First-principles data

Q: What does PBE+D3(BJ) give for CuAu-ordered GaAlN2 in P-4m2 (+0.8% biaxial strain in the (001) plane)?
A: The electron effective mass m* is 0.25 m₀.

Q: What does GLLB-SC give for rutile SnO2 in P42/mnm (at 12 GPa)?
A: The electron effective mass m* is 0.27 m₀.
Experiment gives SnO2 (P42/mnm) at ambient pressure an electron mass of 0.3 m_e (density-of-states).

Task: estimate the r²SCAN result for zinc-blende AlAs in F-43m (at 2 GPa).
Answer: electron effective mass m* 0.31 m₀
Experiment gives AlAs (F-43m) at ambient pressure an electron mass of 0.71 m_e (density-of-states, X minimum).

Q: What does mBJ give for rocksalt NaF (under an applied pressure of 3 GPa)?
A: The electron effective mass m* is 0.70 m₀.

Task: estimate the GGA-PBE result for B3 AlP (under an applied pressure of 1 GPa).
Answer: electron effective mass m* 0.32 m₀

Q: What does GGA-PBEsol give for β-Li3N in P63/mmc?
A: The electron effective mass m* is 0.33 m₀.

Task: estimate the GGA-PBE result for InAlP₂ in P4̄m2.
Answer: electron effective mass m* 0.34 m₀

Task: estimate the PBE+D3 result for wurtzite BP.
Answer: electron effective mass m* 0.35 m₀
Experimentally, BP (zincblende, F-43m) has an electron mass of 0.67 m_e (300 K).

Task: estimate the GGA-PBEsol result for K₂CaF₄ in I4/mmm.
Answer: electron effective mass m* 0.57 m₀

Task: estimate the MS2 result for cubic CdF₂ ((001)-plane biaxial strain: +1.6%).
Answer: electron effective mass m* 0.38 m₀
In the lab, unstrained CdF2 (Fm-3m) shows an electron mass of 0.4 m_e.

Task: estimate the DFT-LDA result for CdZnS₂ in P4̄m2.
Answer: electron effective mass m* 0.14 m₀

Task: estimate the r²SCAN result for antifluorite Rb2Te in Fm-3m.
Answer: electron effective mass m* 0.32 m₀

Q: What does GGA-PBEsol give for sphalerite (ZnS)?
A: The electron effective mass m* is 0.17 m₀.
Measurements on it find an electron mass of 0.34 m_e (zincblende, average mass at zone centre).

Task: estimate the LDA+SOC result for antifluorite Li₂Se in Fm3̄m ((001)-plane biaxial strain: +0.5%) (remark: doubtful).
Answer: electron effective mass m* 0.37 m₀

Q: What does GGA-PBE give for ZrNiGe half-Heusler?
A: The electron effective mass m* is 0.68 m₀.

Q: What does PBEsol+D3(BJ)+SOC give for wurtzite ZnTe (under an applied pressure of 1.5 GPa)?
A: The electron effective mass m* is 0.08 m₀.
Experiment gives ZnTe (cubic (Td), F-43m) at ambient pressure an electron mass of 0.12 m_e (single crystal).